First-principles data

At the optB88-vdW level, HgN3 in P21/c (at 0.5 GPa) shows a reciprocal of the direction-averaged inverse hole effective mass of 0.811 m₀.

At the DFT-PBEsol level, Li7SbO6 in R3 (remark: doubtful) shows a reciprocal of the direction-averaged inverse hole effective mass of 4.544 m₀.

At the DFT (r2SCAN) level, HfSnS4 in P-4m2 shows a reciprocal of the direction-averaged inverse hole effective mass of 0.749 m₀.

According to DFT (LDA), C8H6F4 in P-1 (remark: doubtful) has a reciprocal of the direction-averaged inverse hole effective mass of 5.316 m₀.

At the r2SCAN+D3(BJ) level, C6H9BrN2Se2 in C2/c (remark: doubtful: the cell isn't fully relaxed) shows a reciprocal of the direction-averaged inverse hole effective mass of 2.958 m₀.

According to DFT (r2SCAN), Na2PbZn2S4 in C2/m has a reciprocal of the direction-averaged inverse hole effective mass of 0.676 m₀.

According to DFT (LDA), C7H5I2NO2 in P-1 (remark: doubtful) has a reciprocal of the direction-averaged inverse hole effective mass of 2.132 m₀.

According to TASK, Ca3HfMn2O9 in P-3m1 (on the lattice of Sr3HfMn2O9) has a reciprocal of the direction-averaged inverse hole effective mass of 1.340 m₀ and a largest on-site spin moment of 2.995 Bohr magnetons.